DFT results

Task: estimate the r2SCAN+rVV10 result for orthorhombic CsPS₂F₂ in Amm2.
Answer: total magnetic moment per atom 0.00 μ_B/atom

Task: estimate the r2SCAN+rVV10 result for monoclinic Zn₂NH₂F₃ in Cm.
Answer: total magnetic moment per atom 0.00 μ_B/atom

Task: estimate the r2SCAN result for orthorhombic MgSi₂O₅ in Ccc2.
Answer: total magnetic moment per atom 0.00 μ_B/atom

Q: What does HSE06 give for cubic ThSr₃N₃H in Pm-3m?
A: The total magnetic moment per atom is 0.00 μ_B/atom.

Q: What does r2SCAN+rVV10 give for monoclinic silicon diiodide in P2₁/m?
A: The total magnetic moment per atom is 0.00 μ_B/atom.

Q: What does r2SCAN give for rhombohedral CuRuLa₄I₂ in R-3m?
A: The total magnetic moment per atom is 0.18 μ_B/atom.

Q: What does r2SCAN give for KIO2F2 in Pca21?
A: The total magnetic moment per atom is 0.00 μ_B/atom.

Q: What does r2SCAN+rVV10 give for Y2Ag in I4/mcm?
A: The total magnetic moment per atom is 0.41 μ_B/atom.

Task: estimate the vdW-DF-cx result for trigonal Hg₃SiS₂F₆ in P-3m1.
Answer: total magnetic moment per atom 0.00 μ_B/atom

Q: What does r2SCAN give for orthorhombic AlPt₂Ca₂ in Immm?
A: The total magnetic moment per atom is 0.00 μ_B/atom.

Task: estimate the r2SCAN result for KTa4O9F3 in P213.
Answer: total magnetic moment per atom 0.00 μ_B/atom

Task: estimate the HSE06+D3 result for monoclinic CdLaI₅ in C2/m.
Answer: total magnetic moment per atom 0.00 μ_B/atom